DFT results

Calculations on Ta3Pt5 [Cmmm] with PBEsol yield a mass density of 20.08 g/cm^3, an average nearest-neighbor distance of 2.774 Å, a cell length a of 7.947 Å, a length of lattice vector b of 8.063 Å, a lattice parameter c of 3.920 Å and a mean distance d_avg of the 12 nearest atoms from the Pt site of 2.811 Å.
With r2SCAN, we obtain for Ca2IrGaO6 [C2/m] (ε_biax = +1.5% in the (010) plane) an atomic volume of 11.5 Å^3/atom.